{"compound": "Fe2TiO5", "space_group": "C2/m", "method": "r²SCAN+U", "theoretical band gap [eV]": 2.26, "experimental value": "Fe2TiO5 (Cmcm): band gap 2.2 eV"}
{"compound": "CaAs2Se4", "space_group": "P4/mmm, No. 123", "method": "r2SCAN", "theoretical band gap [eV]": 0.00}
{"compound": "SnV2O6", "space_group": "P-31m, No. 162", "method": "r2SCAN", "theoretical band gap [eV]": 0.00}
{"compound": "Fe8Ge2Si9", "space_group": "P-4c2, No. 116", "method": "r2SCAN", "theoretical band gap [eV]": 0.24}
{"compound": "PdZrO3", "space_group": "P4/mmm, No. 123", "method": "r2SCAN", "theoretical band gap [eV]": 0.00}
{"compound": "aluminum azide", "space_group": "R-3, No. 148", "method": "HSE06", "theoretical band gap [eV]": 4.61}
{"compound": "K8MnGa7O16(OH)4", "space_group": "P1", "method": "HSE06", "theoretical band gap [eV]": 1.65}
{"compound": "TiV2O4", "space_group": "Pnma, No. 62", "method": "r²SCAN+U", "theoretical band gap [eV]": 1.37}
{"compound": "CsK2Si2NH4F20", "space_group": "P21", "method": "HSE06", "theoretical band gap [eV]": 6.63}
{"compound": "Sc2GaTiO6", "space_group": "Pna21", "method": "HSE06", "theoretical band gap [eV]": 2.63}
{"compound": "Ba3CaGeN4", "space_group": "P1, No. 1", "method": "r2SCAN", "theoretical band gap [eV]": 1.29}
{"compound": "ScIn5Al6O18", "space_group": "Pmc21, No. 26", "method": "r2SCAN", "theoretical band gap [eV]": 3.41}
{"compound": "WGa", "space_group": "P4/nmm", "method": "r2SCAN", "theoretical band gap [eV]": 0.00}
{"compound": "Lu2NiO5", "space_group": "Pbam, No. 55", "method": "r²SCAN+U", "theoretical band gap [eV]": 0.83}
{"compound": "Cu4SnO4", "space_group": "P42/nmc, No. 137", "method": "r²SCAN+rVV10", "theoretical band gap [eV]": 0.57}
{"compound": "MoSbO4", "space_group": "P-421m", "method": "r²SCAN+U", "theoretical band gap [eV]": 1.06}